Computed values

[VASP (LAK)] Ge on Ga3InAs4 at −1% strain, cation first (remark: positive if it keeps its carrier in the second material): valence-band discontinuity ΔEV = -0.623 eV, ΔECB = 0.255 eV
[the study of a defect (r2SCAN+rVV10, against HSE06's band edges)] BiSr2I (R-3m), H interstitial: formation energy of H_i⁺ at the VBM = 0.92 eV, defect formation enthalpy at mid-gap EF under the growth conditions most favourable to the defect = 1.08 eV
[GGA-PBE] (01-18) Nb2ZrCaN4 surface (R-3m): vacuum work function = 2.47 eV
[VASP (PBEsol with hybrid band edges)] solid solution of 20 mol% WS2 in WSe2, Nb-doped at a level of 10^20.7 cm⁻³, after growth at 900 °C with anion share 0.8: log₁₀(p/cm⁻³) = 20.70, acceptor depth = 0.149 eV, thermodynamic supersaturation = 0.0884 eV
[our DFT code (PBEsol)] SiC: 4H-SiC with 1 C, 1 N and 1 O added, and 2 Si removed, structure 39e164: total energy change from the initial state = -0.16 eV
[VASP (mBJ)] GaAs (thickness 0.6 um, dopant conc. 1E+15 cm-3): breakdown voltage = 21.4 V, electron drift velocity vd at breakdown = 0.498 10⁷ cm/s, electric field for a hole ionisation coefficient of 10⁴ cm⁻¹ = 0.341 MV/cm
[r²SCAN] LaPt (Cmcm), (111) surface: vacuum work function = 2.93 eV
[r²SCAN] CsAgBeS2 (Cmme): atomic volume = 24.4 Å^3/atom
[r²SCAN] Ni2PrSi2 (I4/mmm): mass density = 6.59 g/cm³, formation energy with respect to competing phases = -40 meV atom⁻¹, total DOS at the Fermi energy = 0.62 per eV per atom
[r2SCAN+rVV10] Nb2SiTe2 (R3m): atomic volume = 22.5 Å^3/atom
[HSE] HfGeO4 (I41/a): calculated energy gap = 6.18 eV
[r2SCAN (on a learned potential's structures, which DFT didn't relax again where its forces were small, with any size correction from that potential's own relaxations)] LaBa2SbO6 (R-3), ion: Cu, by: interstitial, directions: 1: Cu interstitial migration energy Em = 1.26 eV